DFT results

ordered WGe0.5Si1.5 [Amm2, orthorhombic], (010)-oriented surface, 4.6-Å-thick slab / PET-OMat-S (machine-learned potential) / surface energy σ: 1.9 J/m²
Ti3MoN2 [Imm2], (100) surface, 8.3 Å film / r2SCAN meta-GGA / surface energy σ: 2.0 J/m²
B19 TiPt, (100)-oriented surface, 9.1-Å-thick slab / PET-OMAD-S (machine-learned potential) (remark: doubtful: the cells may differ in a second way, such as a distortion that only some of them made, so their differences needn't come from the stated change) / surface energy σ: 2.1 J/m²
MoTiC2 [P-6m2, hexagonal], (11-20)-oriented surface, 7.1-Å-thick slab / GGA-PBE (remark: doubtful: it includes the strain energy of another functional's geometry) / surface energy σ: 2.1 J/m²
CrB-type CaSi [Cmcm, orthorhombic], (001)-oriented surface, 7.8-Å-thick slab / GGA-PBE / surface energy σ: 0.8 J/m²
TaOs2Al [Fm-3m, cubic], (110)-oriented surface, 6.5-Å-thick slab / GGA-PBEsol / surface energy σ: 3.1 J/m²
Ga2NP [P3m1, trigonal], (11-20)-oriented surface, 5.3-Å-thick slab / MACE-MPA-0 (machine-learned potential) / surface energy σ: 0.5 J/m²
CdSiN2 [R3m], (11-20) surface, 7.8 Å film / GGA-PBEsol / surface energy σ: 0.5 J/m²
zinc-blende GaAs, (110)-oriented surface, 8.0-Å-thick slab / PBE+D3(BJ) / surface energy σ: 0.8 J/m²; vs experiment: surface energy 0.76 J/m² (single crystal, (110) face, double cantilever beam)
ScVC2 [R-3m, rhombohedral], (11-20)-oriented surface, 6.1-Å-thick slab / GGA-PBE / surface energy σ: 2.3 J/m²
AgCuSn [I4/mmm], (001) surface, 19.9 Å film / GGA-PBEsol / surface energy σ: 0.9 J/m²
SnGe2SeTe2 [P3m1, trigonal], (11-20)-oriented surface, 4.2-Å-thick slab / PW91 (remark: doubtful: it includes the strain energy of another functional's geometry) / surface energy σ: 0.2 J/m²
pyrite-type ZnS2, (001)-oriented surface, 12.0-Å-thick slab / MACE-MPA-0 (machine-learned potential) / surface energy σ: 0.2 J/m²
MnZn [Pm-3m], (110) surface, 12.5 Å film / GGA-PBEsol / surface energy σ: 1.9 J/m²
In6Sn [C2/m, monoclinic], (100)-oriented surface, 11.2-Å-thick slab / r2SCAN meta-GGA (remark: doubtful: it includes the strain energy of another functional's geometry) / surface energy σ: 0.4 J/m²
AlTaO4 [P2/c, monoclinic], (001)-oriented surface, 7.3-Å-thick slab / GGA-PBEsol / surface energy σ: 1.7 J/m²
LuGaO3 [R3c, rhombohedral], (11-20)-oriented surface, 10.8-Å-thick slab / MACE-MPA-0+D3(BJ) (machine-learned potential) / surface energy σ: 1.5 J/m²
quartz-type GeO2, (0001)-oriented surface, 7.6-Å-thick slab / PBE+D3(BJ) (remark: doubtful: it includes the strain energy of another functional's geometry) / surface energy σ: 1.0 J/m²
ordered Ta0.5Nb0.5Ru [P2/m, monoclinic], (100)-oriented surface, 9.0-Å-thick slab / PET-OMat-S (machine-learned potential) / surface energy σ: 2.2 J/m²
Ag2CuSn [Pmn2_1, orthorhombic], (100)-oriented surface, 7.1-Å-thick slab / r2SCAN meta-GGA (remark: doubtful: it includes the strain energy of another functional's geometry) / surface energy σ: 0.8 J/m²
AuTl2 [I4/mcm, tetragonal], (101)-oriented surface, 6.8-Å-thick slab / optB88-vdW (remark: doubtful: it includes the strain energy of another functional's geometry) / surface energy σ: 0.6 J/m²
galena (PbS), (001)-oriented surface, 9.0-Å-thick slab / DFT-LDA (remark: doubtful: it includes the strain energy of another functional's geometry) / surface energy σ: 0.4 J/m²
rock-salt MgSe [Fm-3m], (001) surface, 8.2 Å film / GGA-PBE (remark: doubtful: it includes the strain energy of another functional's geometry) / surface energy σ: 0.4 J/m²
MgFeF4 [Cmmm, orthorhombic], (100)-oriented surface, 13.3-Å-thick slab / GGA-PBEsol / surface energy σ: 0.5 J/m²
Sr2FeH6 [Fm-3m, cubic], (111)-oriented surface, 17.2-Å-thick slab / TPSS (remark: doubtful: it includes the strain energy of another functional's geometry) / surface energy σ: 0.5 J/m²
tetragonal IrV, (110)-oriented surface, 11.5-Å-thick slab / GGA-PBE (remark: doubtful: it includes the strain energy of another functional's geometry) / surface energy σ: 3.0 J/m²
RbSrCO3F [P-6m2, hexagonal], (11-20)-oriented surface, 5.3-Å-thick slab / SevenNet-0 (machine-learned potential) / surface energy σ: 0.4 J/m²
InSe [Pnnm, orthorhombic], (010)-oriented surface, 11.1-Å-thick slab / SCAN (remark: doubtful: it includes the strain energy of another functional's geometry) / surface energy σ: 0.7 J/m²
CdNiO2 [P3m1], (11-20) surface, 4.9 Å film / PET-OMat-S (machine-learned potential) / surface energy σ: 0.7 J/m²
ordered Hf0.4Ti0.6N [Immm, orthorhombic], (001)-oriented surface, 15.3-Å-thick slab / PET-OMAD-S (machine-learned potential) / surface energy σ: 2.8 J/m²
Al2InGa3Sb6 [P31m, trigonal], (10-10)-oriented surface, 19.7-Å-thick slab / PET-OMAD-S (machine-learned potential) / surface energy σ: 0.5 J/m²
CrMo3C2N2 [P-3m1, trigonal], (11-20)-oriented surface, 7.1-Å-thick slab / MACE-MPA-0 (machine-learned potential) / surface energy σ: 2.2 J/m²